compound	space group	system	theory	remark	result
electron-capture-induced dissociation of vapor-phase Al(SH) into SH and Al⁻	-	-	ωB97M-V//ωB97X-D3(BJ)	not checked against measurements	0 K thermochemical threshold energy 3.66 eV
overall reaction MoF5(g) + (5/2) HCHO(g) = Mo(s) + (5/2) CO(g) + 5 HF(g)	-	-	rev-vdW-DF2	this method missed its lab check, putting depositions too far uphill	reaction energy (electronic) 1.66 eV; Gibbs free energy of reaction at 200 °C and 1 bar partial pressure of each gas -0.89 eV; Gibbs free energy of reaction at 300 °C and 1 bar partial pressure of each gas -1.40 eV; Gibbs free energy of reaction at 400 °C and 1 bar partial pressure of each gas -1.91 eV
amorphous Ta2O5 with 4.7 OH per square nanometre, following O-H* + MoO2Cl2 → O-MoO2Cl* + HCl	-	reaction MoO2Cl* + H2 → MoHO2* + HCl, 1.27 nm² cell, gas at 10 Pa	transition-state theory on ωB97M-V//r²SCAN+rVV10	not checked against measurements; one patch of a glass that a learned potential made; the precursor's own reaction is doubtful; the reference surface relaxed to a lower form; the slab has a lower form	activation energy of the reaction from the adsorbed state, from the local Arrhenius slope at 250 °C 1.52 eV; log10 of the rate constant from the adsorbed state in s⁻¹ at 250 °C -4.5; decadic logarithm of the reverse reaction rate constant, k in s⁻¹, at 250 °C 7.8; log10 of the reaction probability per surface collision at 250 °C -17.5
gas-phase reaction Mo(OEt)6 → Mo(OEt)5 + OEt	-	-	a collision-limit estimate on ωB97M(2)//PBE0-D3(BJ)	not checked against measurements	log10 k∞ (s⁻¹), upper bound, 200 °C -4.7; log10 k∞ (s⁻¹), upper bound, 300 °C -0.2; log10 k∞ (s⁻¹), upper bound, 400 °C 3.0
LaPd	Cmcm	(100) top surface, current in that plane and perpendicular to [001], single crystal with fully diffuse surfaces	r²SCAN + a Boltzmann size-effect model	not checked against measurements; its bulk resistivity comes from a calculation that missed its lab check	ρ(295 K) of a square wire, w = h = 5 nm 69.2 μΩ-cm; ρ(295 K) of a square wire, w = h = 10 nm 48.5 μΩ-cm; ρ(295 K) of a square wire, w = h = 20 nm 38.8 μΩ-cm
argon–lead neutral-atom pair in isolation	-	lowest electronic state found, relative to the separate atoms	scalar-relativistic LDA	not checked against measurements; lacks spin-orbit coupling, which matters here	interaction potential at an internuclear distance of 1.6 Å 18.26 eV; interaction potential at an internuclear distance of 1.8 Å 8.448 eV; interaction potential at an internuclear distance of 2 Å 3.739 eV; interaction potential at an internuclear distance of 2.2 Å 1.497 eV; interaction potential at an internuclear distance of 2.4 Å 0.461 eV; interaction potential at an internuclear distance of 2.6 Å 0.015 eV
the gas-phase dissociative ionization e⁻ + Os(OH)4 → Os(OH)3⁺ + OH + 2 e⁻	-	-	CCSD(T)//ωB97X-D3(BJ)	not checked against measurements; a ground state's spin is unsure	0 K thermochemical threshold energy 11.11 eV
BH2Cl* → BHCl* + H* on Ru(0001)	-	-	rev-vdW-DF2	not checked against measurements	ΔE of reaction with adsorbates at infinite separation 0.01 eV
pristine TiN(100)	-	reaction Mo(C6H6)2 → C12H11Mo* + H* (by C-H scission, with the H going to the surface's N), 1.16 nm² cell	r²SCAN+rVV10	-	dTS(H–N) of the bond formed in the reaction 1.27 Å; dTS(C–H) of the bond cleaved in the reaction 1.50 Å; lower bound on the imaginary frequency of the transition state 1244 1/cm
α-quartz GeO2	-	B_Ge defect, in its lowest form at each charge	r2SCAN	not checked against measurements	lowest principal value of the force dipole tensor at defect charge q = -1, Fermi level at the top of the valence band (positive when it dilates the crystal) -7.7 eV; elastic dipole tensor, middle principal component, q = -1, EF at VBM, positive if the defect expands the lattice -5.2 eV; maximum principal elastic dipole, charge -1, EF − E_VBM = 0 (positive for expansion) -2.7 eV
a shorted capacitor of wurtzite AlN (0001) between Mo(110) electrodes	-	12 cation planes thick, bcc Mo strained to fit the film, abrupt single-domain model	TASK on r²SCAN+rVV10 geometries	the same calculation in HSE06 missed its lab check	electron Schottky barrier height with polarization pointing away from the interface 3.02 eV; electron injection barrier at the electrode to which the polarization points 3.72 eV; p-type Schottky barrier with polarisation pointing away from the interface 2.99 eV; Φp (P pointing toward the interface) 2.30 eV
sulfur–platinum neutral-atom pair in isolation	-	lowest electronic state found, classical scattering by the repulsive part of the potential, by centre-of-mass energy	scalar-relativistic PBE0	not checked against measurements	σMT(E = 100 eV) 3.96 Å²; σMT(E = 300 eV) 2.56 Å²; σMT(E = 1000 eV) 1.39 Å²; σMT(E = 3000 eV) 0.712 Å²
H-terminated Ge(001)-(2×1)	-	reaction Sn (second layer) + Ge (top layer) → Sn (top layer) + Ge (second layer) (direct exchange between the top two layers; the two bonded atoms swap places directly, with no adatom or vacancy to help), 2.56 nm² cell	transition-state theory on RPBE//r²SCAN+rVV10	not checked against measurements	log10 of the rate constant in s⁻¹ at 300 °C -2.9; log10 of the rate constant in s⁻¹ at 400 °C -0.3; log10 of the rate constant in s⁻¹ at 500 °C 1.6
the gas-phase reaction MoO2(acac)2 + H2 → MoO2H(acac) + Hacac	-	acac: acetylacetonato	CCSD(T)//PBE0-D3(BJ)	not checked against measurements	single-step enthalpy of the transition state relative to separated reactants at 298 K 149.8 kJ mol⁻¹
one Hf dopant at a first-layer W lattice site of the W(110) slab	-	-	RPBE on rescaled rev-vdW-DF2 geometries	the same calculation in rev-vdW-DF2 missed its lab check on pure metals	ΔE_sub (Hf from Hf(s), W to W(s)) -1.04 eV; ΔE_seg (this site minus the equivalent site at 4.4 Å depth) -0.82 eV
interstitially incorporated O2 molecule in amorphous indium-gallium oxide (In:Ga molar ratio of 3:1)	-	at a site beside a void where it rests at charge 0 as a triplet O2 molecule, with O bonded to no metal, and O bonded to no metal, Fermi level at the conduction band minimum, against O2 gas	DD-PBE0	a learned potential made the glass; not checked against measurements, and a related check on crystals missed; without dispersion; one site in one model	formation energy of the defect in the 0 charge state 1.24 eV; formation energy of the defect in the -1 charge state 0.29 eV; formation energy of the defect in the -2 charge state -0.13 eV
CH3C(CH2)(CH3)N adsorbed on Si-terminated TaSi2(10-12)	-	-	r²SCAN+rVV10//rev-vdW-DF2	the same calculation in rev-vdW-DF2 missed its lab check	formation energy E_f with respect to gaseous CH4, NH3 and H2 1.85 eV
the gas-phase dissociation MoCp(OMe)⁻ → Mo(OMe) + Cp⁻	-	-	ωB97M-V//ωB97X-D3(BJ)	not checked against measurements	fragmentation energy at 0 K 2.83 eV
diamond-cubic Ge	Fd-3m	Br on Ge's site	G₀W₀@r²SCAN + r²SCAN relaxation energies	an unsure finite-size correction; spin-orbit coupling matters here, and is left out; not converged with the cell's size; not checked against measurements	(+/0) charge transition level above the VBM 0.50 eV
aluminum-doped TiO2 anatase (2 Al in place of titanium and 1 vacant oxygen site in 8 formula units)	-	lowest arrangement found, (001) film at -2% biaxial strain, space group P1, the ideal anatase cell's axes a ≤ b, single domain at 0 K and fixed strain	LDA	the same calculation in r2SCAN+rVV10 missed its lab check; the anatase cell is partly reconstructed; functionals give different forms of the anatase cell	effective out-of-plane k value over ±1 MV/cm 20.3; induced polarization along the film normal at E = 1 MV/cm 1.71 μC/cm²; ESD (1 MV/cm, field normal to film) 0.85 J/cm³
CH3CH2CH3 adsorbate on Ir(111)	-	-	rev-vdW-DF2	this method missed its lab check	surface binding energy of the adsorbate, Eb (negative if bound) -0.42 eV; E_form using CH4 gas and H2 gas as references 0.91 eV
amorphous InGaZnO4 of low density (5.53 g/cm³)	-	O atom (neighbours Ga at 1.85 Å (which has 4 O), Zn at 2.04 Å (3 O), Zn at 2.05 Å (5 O), In at 2.14 Å (5 O)), defect-free, quenched sample 3	HSE06 ΔSCF on r²SCAN geometries	not checked against measurements; a learned potential made the glass	O 1s chemical shift in binding energy, referenced to the average of all O sites in the defect-free film 0.63 eV
gas-phase protolysis Rh(cod)Cp + HI → Rh(cod)I + CpH	-	cod: 1,5-cyclooctadiene	ωB97X-D3(BJ)	-	ΔrS(298 K, 1 bar) 39.5 J/(mol K); ΔZPE of reaction 9.9 kJ mol⁻¹
decomposition of adsorbed Co(CH3N(CH3)CH2CHN(CH3)CH3) to an adsorbed Co atom and adsorbed CH3N(CH3)CH2CHN(CH3)CH3 on the Si-terminated (111) surface of CoSi2	-	-	r²SCAN+rVV10//rev-vdW-DF2	this method puts whole depositions too far uphill	ΔE of reaction with adsorbates at infinite separation -0.11 eV